cubic Mg4LaY (F-43m, #216) was studied in DFT (PBEsol), where its electronic density of states near the Fermi level (within about 0.4 eV) equals 1.051 states/eV per atom.
Within r²SCAN+SOC, orthorhombic LaAl (Cmcm, #63) is found to have an electronic density of states near the Fermi level (within about 0.4 eV) of 0.621 states/eV per atom.
A substitutional hafnium impurity at the aluminum site (Hf_Al) (site 2 of 2) in D022 VAl3 (I4/mmm, #139) (1 out of 27) was studied in r²SCAN+SOC, where its electronic density of states near the Fermi level (within about 0.4 eV) equals 0.282 states/eV per atom.
Within DFT (r2SCAN), neutral hydrogen at an interstitial site (H_i) in trigonal Pt2S2SeTe (P3m1, #156) (supercell size: 36 atoms) is found to have an electronic density of states near the Fermi level (within about 0.4 eV) of 0.222 states/eV per atom.
A neutral silicon vacancy (VSi) in FeSi-type TcSi (supercell size: 32 atoms) was studied in DFT (r2SCAN), where its electronic density of states near the Fermi level (within about 0.4 eV) equals 0.707 states/eV per atom.
Within DFT (PBEsol), Co substituting for Ir in Ti2Ir2Au (P4/mbm) (1 in 12) is found to have an electronic density of states near the Fermi level (within about 0.4 eV) of 0.613 states/eV per atom.
Within vdW-DF3-opt1, orthorhombic TaW3Al12 (Immm, #71) is found to have an electronic density of states near the Fermi level (within about 0.4 eV) of 0.496 states/eV per atom.
monoclinic SnGe3C (Cm, #8) was studied in DFT (r2SCAN), where its electronic density of states near the Fermi level (within about 0.4 eV) equals 0.115 states/eV per atom.
Within DFT-LDA, Nb4AlSiC2 (P-6m2) is found to have an electronic density of states near the Fermi level (within about 0.4 eV) of 0.394 states/eV per atom.
L12 Fe3Pt (Pm-3m) was studied in DFT-LDA, where its electronic density of states near the Fermi level (within about 0.4 eV) equals 1.325 states/eV per atom, its spin polarization P close to the Fermi level equals -32.97 % and its maximum site-projected spin moment equals 2.551 Bohr magnetons. Experiment gives Fe3Pt (Pm-3m) an ordered moment of 2.7 μB (ordered fcc, for Fe).
Within DFT (PBEsol), a substitutional yttrium impurity at the lanthanum site (YLa) (4-fold site) in orthorhombic La5Ru2Sn (Fmmm, #69) (1 out of 20) is found to have an electronic density of states near the Fermi level (within about 0.4 eV) of 0.896 states/eV per atom.
Within HSEsol, Pd2AuAgSn4 (P-3m1) is found to have an electronic density of states near the Fermi level (within about 0.4 eV) of 0.338 states/eV per atom.
trigonal PtTe2 (P-3m1, #164) was studied in WC, where its electronic density of states near the Fermi level (within about 0.4 eV) equals 0.400 states/eV per atom.
A substitutional bromine impurity at the tellurium site (BrTe) in tetragonal Bi2O2Te (I4/mmm, #139) (1 out of 5) was studied in DFT (PBEsol), where its electronic density of states near the Fermi level (within about 0.4 eV) equals 0.130 states/eV per atom.
A substitutional tellurium impurity at the selenium site (TeSe) (next to 4 Rh) in cubic AgRh5Se8 (F-43m, #216) (3.12% Te-doped) was studied in DFT (r2SCAN), where its electronic density of states near the Fermi level (within about 0.4 eV) equals 0.506 states/eV per atom.
Ge substituting for Si (next to 2 Ag and 1 Si) in Y3Ag2Si4 (C2/m) (1 in 12) was studied in HSE12, where its electronic density of states near the Fermi level (within about 0.4 eV) equals 0.256 states/eV per atom.
Within DFT (r2SCAN), a neutral indium vacancy (VIn) (9-fold site) in hexagonal Ni3AuIn2 (P-6m2, #187) (supercell size: 36 atoms) is found to have an electronic density of states near the Fermi level (within about 0.4 eV) of 0.838 states/eV per atom.
Within optPBE-vdW, Fe3Ni3Pd2 (Cmmm) is found to have an electronic density of states near the Fermi level (within about 0.4 eV) of 0.859 states/eV per atom, a spin polarization P close to the Fermi level of -57.03 % and a maximum site-projected spin moment of 2.830 Bohr magnetons.
Within HISS, cubic TiMo2Mn (F-43m, #216) is found to have an electronic density of states near the Fermi level (within about 0.4 eV) of 0.700 states/eV per atom.
A neutral gallium vacancy (VGa) in trigonal Ca3Pd2Ga3Ge (P31m, #157) (supercell size: 27 atoms) was studied in hybrid DFT (HSE06), where its electronic density of states near the Fermi level (within about 0.4 eV) equals 0.323 states/eV per atom.
Within BEEF-vdW, a substitutional lead impurity at the aluminum site (PbAl) (next to 10 Al and 2 Ta) in cubic TaAl7 (Fm-3m, #225) (1 out of 56) is found to have an electronic density of states near the Fermi level (within about 0.4 eV) of 0.598 states/eV per atom.
Within SOGGA11, a neutral palladium-on-iridium antisite (PdIr) in tetragonal Ti3Ir2Pd (P4/mmm, #123) (supercell size: 24 atoms) is found to have an electronic density of states near the Fermi level (within about 0.4 eV) of 1.115 states/eV per atom.
Within WC, a substitutional germanium impurity at the tin site (GeSn) in tetragonal AgGaSn2 (P4/mmm, #123) (25% Ge-doped) is found to have an electronic density of states near the Fermi level (within about 0.4 eV) of 0.352 states/eV per atom.
A substitutional gold impurity at the rhodium site (AuRh) in A15 Nb3Rh (25% Au-doped) was studied in hybrid DFT (HSE06), where its electronic density of states near the Fermi level (within about 0.4 eV) equals 0.736 states/eV per atom.
A neutral palladium-on-nickel antisite (PdNi) in cubic ScPdNi4 (F-43m, #216) (supercell size: 24 atoms) was studied in r²SCAN+rVV10, where its electronic density of states near the Fermi level (within about 0.4 eV) equals 1.095 states/eV per atom.
Within DFT-LDA, a neutral molybdenum vacancy (VMo) (next to 2 Mo, 5 Se and 1 Te) in monoclinic ordered MoSe1.5Te0.5 (Pm, #6) (supercell size: 24 atoms) is found to have an electronic density of states near the Fermi level (within about 0.4 eV) of 0.281 states/eV per atom.
Within WC, orthorhombic Ba4La4Sb3As (Amm2, #38) is found to have an electronic density of states near the Fermi level (within about 0.4 eV) of 1.091 states/eV per atom.
Neutral nitrogen at an interstitial site (N_i) in tetragonal NbAu2Zn3 (P4/mmm, #123) (supercell size: 24 atoms) was studied in DFT (r2SCAN), where its electronic density of states near the Fermi level (within about 0.4 eV) equals 0.381 states/eV per atom.
Within DFT-LDA, monoclinic In6NSb2PAs2 (Cm, #8) is found to have an electronic density of states near the Fermi level (within about 0.4 eV) of 0.149 states/eV per atom.
Within r²SCAN+SOC, a substitutional lead impurity at the silicon site (PbSi) in tetragonal La2Ru2GeSi (P4mm, #99) (1 out of 4) is found to have an electronic density of states near the Fermi level (within about 0.4 eV) of 0.670 states/eV per atom.
Within SOGGA, a neutral antimony vacancy (VSb) in tetragonal Sc4BiSb2 (I-42d, #122) (supercell size: 28 atoms) is found to have an electronic density of states near the Fermi level (within about 0.4 eV) of 1.092 states/eV per atom.
Within hybrid DFT (HSE06), Zr substituting for W in WGe2 (I4/mmm) (1 in 9) is found to have an electronic density of states near the Fermi level (within about 0.4 eV) of 0.214 states/eV per atom.